When an O atom (bonded to 1 In and 3 Zn; 3.94 Å from the defect) at an O vacancy holding two H (charge 0; as two H on metals; the missing O was bonded to 1 In, 1 Ga and 1 Zn; nearest metals Ga at 1.8 Å, Zn at 2.2 Å, In at 2.3 Å, Zn at 2.8 Å and Ga at 3.6 Å) in glassy InGaZnO<sub>4</sub> is calculated with HSE06 on r²SCAN geometries (remark: such values missed their lab check; a learned potential made the glass; includes a lasting rearrangement of the glass), the quadrupole coupling C_Q of ¹⁷O is 1.70 MHz. When an O atom (bonded to 2 In, 1 Ga and 1 Zn; 2.50 Å from the defect) at interstitial H (charge -1; as H on metal; nearest metals Zn at 1.7 Å, Ga at 1.7 Å, Zn at 2.8 Å, Zn at 2.9 Å and Ga at 3.1 Å) in non-crystalline In–Ga–Zn oxide with [In]:[Ga]:[Zn] = 5:1:3 is calculated with LAK on r²SCAN geometries (remark: such values missed their lab check; a learned potential made the glass; usually not the lowest form at this charge; includes a lasting rearrangement of the glass), the quadrupole coupling C_Q of ¹⁷O is -2.48 MHz. When an O atom (bonded to 4 In at 2.08 to 2.65 Å) in amorphous InGaO_x (In/Ga = 3/1) (pristine structure from quench run 1) is calculated with HSE06 on r²SCAN geometries (remark: such values missed their lab check; a learned potential made the glass), the quadrupole coupling C_Q of ¹⁷O is 3.07 MHz. We ran r2SCAN on an O atom (bonded to 3 Ga; 2.46 Å from the defect) at interstitial H (charge +1; as a hydroxyl; nearest metals Ga at 2.3 Å, Ga at 2.4 Å, Ga at 2.4 Å, Ga at 2.8 Å and Ga at 3.0 Å) in glassy Ga<sub>2</sub>O<sub>3</sub> (remark: such values missed their lab check; a learned potential made the glass) and found that its quadrupole coupling C_Q of ¹⁷O is 5.68 MHz and its field-gradient asymmetry η is 0.41. We ran HSE06 on r²SCAN geometries on an O atom (bonded to 3 In and 1 Ga; 3.06 Å from the defect) at an O vacancy (charge 0; the missing O was bonded to 2 In and 1 Ga; nearest metals Ga at 1.6 Å, In at 1.8 Å, In at 1.9 Å, In at 3.1 Å and Ga at 3.3 Å) in non-crystalline In–Ga–Zn oxide with [In]:[Ga]:[Zn] = 4:2:3 (remark: such values missed their lab check; a learned potential made the glass) and found that its quadrupole coupling C_Q of ¹⁷O is -3.09 MHz. We ran LAK on r²SCAN geometries on an O atom (bonded to 2 In and 1 Ga; 2.80 Å from the defect) at an O vacancy holding one H (charge -1; as H on metal; the missing O was bonded to 1 In and 2 Ga; nearest metals Ga at 1.9 Å, Ga at 2.1 Å, In at 2.2 Å, In at 3.5 Å and Ga at 3.7 Å) in amorphous InGaO_x (In/Ga = 1/1) (remark: such values missed their lab check; a learned potential made the glass; metals trap two of the electrons, and in HSE06 such forms are almost never as stable as charge +1) and found that its quadrupole coupling C_Q of ¹⁷O is 5.01 MHz. When an O atom (bonded to 1 In and 2 Ga; 3.37 Å from the defect) at an O vacancy (charge 0; the missing O was bonded to 4 Ga; nearest metals Ga at 1.3 Å, Ga at 1.6 Å, Ga at 2.3 Å, Ga at 2.3 Å and Ga at 3.4 Å) in amorphous InGaO_x (In/Ga = 1/5) is calculated with LAK on r²SCAN geometries (remark: such values missed their lab check; a learned potential made the glass), the quadrupole coupling C_Q of ¹⁷O is 6.68 MHz. When an O atom (bonded to 4 Zn; 3.67 Å from the defect) at an O vacancy holding one H (charge +1; as H on metal; the missing O was bonded to 1 Ga and 3 Zn; nearest metals Zn at 1.8 Å, Zn at 1.9 Å, Zn at 2.3 Å, Ga at 2.8 Å and Zn at 3.3 Å) in non-crystalline In–Ga–Zn oxide with [In]:[Ga]:[Zn] = 1:3:6 is calculated with LAK on r²SCAN geometries (remark: such values missed their lab check; a learned potential made the glass), the quadrupole coupling C_Q of ¹⁷O is 2.49 MHz. When an O atom (of a hydroxyl; neighbours Ga at 1.89 Å (which has 4 O), Zn at 2.10 Å (4 O); H at 0.970 Å; 0.97 Å from the defect) at interstitial H (charge +1; as a hydroxyl; nearest metals Ga at 2.3 Å, Zn at 2.4 Å, Ga at 3.3 Å, Zn at 3.3 Å and Zn at 3.4 Å) in amorphous In-Ga-Zn oxide (In:Ga:Zn = 1:3:2) is calculated with HSE06 on r²SCAN geometries (remark: such values missed their lab check; a learned potential made the glass; the sign means little, as η is near 1), the quadrupole coupling C_Q of ¹⁷O is 7.00 MHz and the field-gradient asymmetry η is 0.93. We ran HSE06 on r²SCAN geometries on an O atom (bonded to 2 In and 1 Zn; 3.13 Å from the defect) at an O vacancy holding one H (charge +1; as H on metal; the missing O was bonded to 3 In and 1 Zn; nearest metals Zn at 1.9 Å, In at 2.1 Å, In at 2.5 Å, In at 2.6 Å and Zn at 3.5 Å) in non-crystalline In–Ga–Zn oxide with [In]:[Ga]:[Zn] = 2:1:1 (remark: such values missed their lab check; a learned potential made the glass) and found that its quadrupole coupling C_Q of ¹⁷O is 6.81 MHz. We ran r2SCAN on an O atom (bonded to 4 In; 2.90 Å from the defect) at an O vacancy holding one H (charge +1; as H on metal; the missing O was bonded to 4 In; nearest metals In at 2.2 Å, In at 2.2 Å, In at 2.3 Å, In at 2.3 Å and In at 3.4 Å) in non-crystalline In–Ga–Zn oxide with [In]:[Ga]:[Zn] = 10:1:1 (remark: such values missed their lab check; a learned potential made the glass) and found that its quadrupole coupling C_Q of ¹⁷O is 1.95 MHz and its field-gradient asymmetry η is 0.63. We ran LAK on r²SCAN geometries on an O atom (bonded to 1 In, 1 Ga and 1 Zn; 1.81 Å from the defect) at interstitial H (charge +1; as a hydroxyl; nearest metals Ga at 2.4 Å, Ga at 2.6 Å, In at 2.8 Å, Zn at 3.1 Å and In at 3.3 Å) in non-crystalline In–Ga–Zn oxide with [In]:[Ga]:[Zn] = 1:1:2 (remark: such values missed their lab check; a learned potential made the glass; the sign means little, as η is near 1) and found that its quadrupole coupling C_Q of ¹⁷O is 3.46 MHz.